Calculated properties

- defect complex V_In + 2 H near the heterointerface of an amorphous HfO2 film on amorphous In2O3, 0.8 Å into the amorphous In2O3 from interface 1: HISS (remark: one site in one model; not checked against measurements) Eb relative to 2 free H atoms (positive if bound), at fixed charge q = +1 9.22 eV, Eb relative to 2 free H atoms (positive if bound), at fixed charge q = -1 9.68 eV, energy required to remove 2 H as free atoms, with EF at the CBM of amorphous In2O3 7.52 eV
- V_S + 2H defect close to the a-Al2O3/1L-MoS2 interface, 1.5 Å into the monolayer MoS2 from interface 1: HISS (remark: one site in one model; a broken-symmetry spin state; not checked against measurements) Eb relative to 2 free H atoms (positive if bound), at fixed charge q = -1 5.42 eV